Crystal & Space group & Functional & Plasma frequency [eV] & Rms Fermi velocity [×10⁵ m/s] & Resistivity times mean free path [×10⁻¹⁶ Ω m²] & Lowest plasma frequency [eV] & Highest plasma frequency [eV] & Resistivity times mean free path along best axis [×10⁻¹⁶ Ω m²] \\
\hline
intermetallic SrZnGa$_2$ & Pnma, #62 & DFT-r2SCAN & 3.00 & 4.55 & 26.0 & 2.03 & 4.09 & 14.3 \\